Formula  Symmetry  System  Theory  Remark  Result
NaSrP  P-62m  valence-band holes  HSE06+SOC  -  Seebeck coefficient at 600 K (doping 1e+18 per cm³) 577 μV/K; Seebeck coefficient at 600 K (doping 1e+19 per cm³) 381 μV/K; Seebeck coefficient at 600 K (doping 1e+20 per cm³) 211 μV/K; Seebeck coefficient at 600 K (doping 1e+21 per cm³) 141 μV/K
GaAlS3  Cc  valence-band holes  HSE06+SOC  -  Seebeck coefficient at 600 K (doping 1e+18 per cm³) 716 μV/K; Seebeck coefficient at 600 K (doping 1e+19 per cm³) 517 μV/K; Seebeck coefficient at 600 K (doping 1e+20 per cm³) 320 μV/K; Seebeck coefficient at 600 K (doping 1e+21 per cm³) 135 μV/K
LuAgSi  P-62m  electrons  r²SCAN+SOC  The undoped crystal's own electrons and holes change the coefficient by 10 μV/K or more up to 10²⁰ per cm³ at 300 K, up to 10²¹ at 600 K and up to 10²¹ at 900 K, and the second set's often at heavier doping and lower temperature too. Those values hang on the overlap, and on giving electrons and holes the same relaxation time. r2SCAN can close a real gap. HSE06 gives these bands no gap  Seebeck coefficient at 600 K (doping 1e+18 per cm³) -11 μV/K; Seebeck coefficient at 600 K (doping 1e+19 per cm³) -11 μV/K; Seebeck coefficient at 600 K (doping 1e+20 per cm³) -13 μV/K; Seebeck coefficient at 600 K (doping 1e+21 per cm³) -21 μV/K
Sr6TeSe5  C2/m  valence-band holes  HSE06+SOC  -  Seebeck coefficient at 600 K (doping 1e+18 per cm³) 590 μV/K; Seebeck coefficient at 600 K (doping 1e+19 per cm³) 392 μV/K; Seebeck coefficient at 600 K (doping 1e+20 per cm³) 204 μV/K; Seebeck coefficient at 600 K (doping 1e+21 per cm³) 65 μV/K
kappa-gallium sesquioxide  Pna2_1  electron carriers  HSE06+SOC  -  Seebeck coefficient at 600 K (doping 1e+18 per cm³) -414 μV/K; Seebeck coefficient at 600 K (doping 1e+19 per cm³) -223 μV/K; Seebeck coefficient at 600 K (doping 1e+20 per cm³) -75 μV/K
SrCuScSe3  P2_1/m  electron carriers  HSE06+SOC  -  Seebeck coefficient at 600 K (doping 1e+18 per cm³) -558 μV/K; Seebeck coefficient at 600 K (doping 1e+19 per cm³) -360 μV/K; Seebeck coefficient at 600 K (doping 1e+20 per cm³) -164 μV/K; Seebeck coefficient at 600 K (doping 1e+21 per cm³) -31 μV/K
Na3MgHP2O8  P-1  valence-band holes  HSE06+SOC  -  Seebeck coefficient at 600 K (doping 1e+18 per cm³) 776 μV/K; Seebeck coefficient at 600 K (doping 1e+19 per cm³) 578 μV/K; Seebeck coefficient at 600 K (doping 1e+20 per cm³) 380 μV/K; Seebeck coefficient at 600 K (doping 1e+21 per cm³) 187 μV/K
scheelite lanthanum orthoniobate  -  valence-band holes  r²SCAN+SOC  -  Seebeck coefficient at 600 K (doping 1e+18 per cm³) 832 μV/K; Seebeck coefficient at 600 K (doping 1e+19 per cm³) 634 μV/K; Seebeck coefficient at 600 K (doping 1e+20 per cm³) 436 μV/K; Seebeck coefficient at 600 K (doping 1e+21 per cm³) 237 μV/K
BaSnGe3O9  P-6c2  electron carriers  r²SCAN+SOC  -  Seebeck coefficient at 600 K (doping 1e+18 per cm³) -462 μV/K; Seebeck coefficient at 600 K (doping 1e+19 per cm³) -268 μV/K; Seebeck coefficient at 600 K (doping 1e+20 per cm³) -102 μV/K
NdCuW2O8  P-1  electron carriers  r²SCAN+SOC  -  Seebeck coefficient at 600 K (doping 1e+18 per cm³) -693 μV/K; Seebeck coefficient at 600 K (doping 1e+19 per cm³) -495 μV/K; Seebeck coefficient at 600 K (doping 1e+20 per cm³) -298 μV/K; Seebeck coefficient at 600 K (doping 1e+21 per cm³) -117 μV/K
ordered CuGa0.5Al0.5Te2  I-4  electron carriers  r²SCAN+SOC  The undoped crystal's own electrons and holes change the coefficient by 10 μV/K or more up to 10¹⁸ per cm³ at 900 K, and the second set's often at heavier doping and lower temperature too. Those values hang on the gap, and on giving electrons and holes the same relaxation time. r2SCAN usually makes a gap too narrow. HSE06 gives these bands a gap of 1.39 eV  Seebeck coefficient at 600 K (doping 1e+18 per cm³) -509 μV/K; Seebeck coefficient at 600 K (doping 1e+19 per cm³) -316 μV/K; Seebeck coefficient at 600 K (doping 1e+20 per cm³) -158 μV/K; Seebeck coefficient at 600 K (doping 1e+21 per cm³) -67 μV/K
HoAgPb  P6_3mc  electron carriers  r²SCAN+SOC  The undoped crystal's own electrons and holes change the coefficient by 10 μV/K or more up to 10²¹ per cm³ at 300 K, up to 10²¹ at 600 K and up to 10²¹ at 900 K, and the second set's often at heavier doping and lower temperature too. Those values hang on the overlap, and on giving electrons and holes the same relaxation time. r2SCAN can close a real gap  Seebeck coefficient at 600 K (doping 1e+18 per cm³) -28 μV/K; Seebeck coefficient at 600 K (doping 1e+19 per cm³) -28 μV/K; Seebeck coefficient at 600 K (doping 1e+20 per cm³) -28 μV/K; Seebeck coefficient at 600 K (doping 1e+21 per cm³) -30 μV/K
Sr2MgH6  P-3m1  valence-band holes  HSE06+SOC  -  Seebeck coefficient at 600 K (doping 1e+18 per cm³) 687 μV/K; Seebeck coefficient at 600 K (doping 1e+19 per cm³) 488 μV/K; Seebeck coefficient at 600 K (doping 1e+20 per cm³) 291 μV/K; Seebeck coefficient at 600 K (doping 1e+21 per cm³) 101 μV/K
dithallium carbonate  C2/m  valence-band holes  r²SCAN+SOC  -  Seebeck coefficient at 600 K (doping 1e+18 per cm³) 736 μV/K; Seebeck coefficient at 600 K (doping 1e+19 per cm³) 537 μV/K; Seebeck coefficient at 600 K (doping 1e+20 per cm³) 340 μV/K; Seebeck coefficient at 600 K (doping 1e+21 per cm³) 156 μV/K
ordered Bi2Te1.5Se1.5  Cm  electron carriers  HSE06+SOC  -  Seebeck coefficient at 600 K (doping 1e+18 per cm³) -58 μV/K; Seebeck coefficient at 600 K (doping 1e+19 per cm³) -188 μV/K; Seebeck coefficient at 600 K (doping 1e+20 per cm³) -91 μV/K
strontianite (SrCO3)  Pnma  electrons  HSE06+SOC  -  Seebeck coefficient at 600 K (doping 1e+18 per cm³) -579 μV/K; Seebeck coefficient at 600 K (doping 1e+19 per cm³) -382 μV/K; Seebeck coefficient at 600 K (doping 1e+20 per cm³) -194 μV/K; Seebeck coefficient at 600 K (doping 1e+21 per cm³) -56 μV/K
AgCu2PS4  Pmn2_1  valence-band holes  HSE06+SOC  -  Seebeck coefficient at 600 K (doping 1e+18 per cm³) 572 μV/K; Seebeck coefficient at 600 K (doping 1e+19 per cm³) 376 μV/K; Seebeck coefficient at 600 K (doping 1e+20 per cm³) 200 μV/K; Seebeck coefficient at 600 K (doping 1e+21 per cm³) 107 μV/K
RbYS2  R-3m  electron carriers  HSE06+SOC  -  Seebeck coefficient at 600 K (doping 1e+18 per cm³) -622 μV/K; Seebeck coefficient at 600 K (doping 1e+19 per cm³) -424 μV/K; Seebeck coefficient at 600 K (doping 1e+20 per cm³) -232 μV/K; Seebeck coefficient at 600 K (doping 1e+21 per cm³) -80 μV/K
GaAlO3  Pna2_1  valence-band holes  HSE06+SOC  The holes are so heavy that they may hop rather than move in bands, which the calculation assumes  Seebeck coefficient at 600 K (doping 1e+18 per cm³) 823 μV/K; Seebeck coefficient at 600 K (doping 1e+19 per cm³) 624 μV/K; Seebeck coefficient at 600 K (doping 1e+20 per cm³) 426 μV/K; Seebeck coefficient at 600 K (doping 1e+21 per cm³) 226 μV/K
NaH  Fm-3m  electrons  r²SCAN+SOC  -  Seebeck coefficient at 600 K (doping 1e+18 per cm³) -639 μV/K; Seebeck coefficient at 600 K (doping 1e+19 per cm³) -441 μV/K; Seebeck coefficient at 600 K (doping 1e+20 per cm³) -247 μV/K; Seebeck coefficient at 600 K (doping 1e+21 per cm³) -88 μV/K
Ba3BiN  P6_3/mmc  valence-band holes  HSE06+SOC  -  Seebeck coefficient at 600 K (doping 1e+18 per cm³) 468 μV/K; Seebeck coefficient at 600 K (doping 1e+19 per cm³) 275 μV/K; Seebeck coefficient at 600 K (doping 1e+20 per cm³) 117 μV/K; Seebeck coefficient at 600 K (doping 1e+21 per cm³) 51 μV/K
HgAsP  P3m1  valence-band holes  r²SCAN+SOC  The undoped crystal's own electrons and holes change the coefficient by 10 μV/K or more up to 10¹⁹ per cm³ at 600 K and up to 10¹⁹ at 900 K, and the second set's often at heavier doping and lower temperature too. Those values, of which some even have their sign reversed, hang on the gap, and on giving electrons and holes the same relaxation time. r2SCAN usually makes a gap too narrow. HSE06 gives these bands a gap of 0.61 eV  Seebeck coefficient at 600 K (doping 1e+18 per cm³) 97 μV/K; Seebeck coefficient at 600 K (doping 1e+19 per cm³) 396 μV/K; Seebeck coefficient at 600 K (doping 1e+20 per cm³) 219 μV/K; Seebeck coefficient at 600 K (doping 1e+21 per cm³) 73 μV/K
Ba3(BO3)As  P6_3/mmc  valence-band holes  r²SCAN+SOC  -  Seebeck coefficient at 600 K (doping 1e+18 per cm³) 690 μV/K; Seebeck coefficient at 600 K (doping 1e+19 per cm³) 492 μV/K; Seebeck coefficient at 600 K (doping 1e+20 per cm³) 292 μV/K; Seebeck coefficient at 600 K (doping 1e+21 per cm³) 89 μV/K
CaSn2F6  P-1  electron carriers  HSE06+SOC  -  Seebeck coefficient at 600 K (doping 1e+18 per cm³) -647 μV/K; Seebeck coefficient at 600 K (doping 1e+19 per cm³) -449 μV/K; Seebeck coefficient at 600 K (doping 1e+20 per cm³) -258 μV/K; Seebeck coefficient at 600 K (doping 1e+21 per cm³) -108 μV/K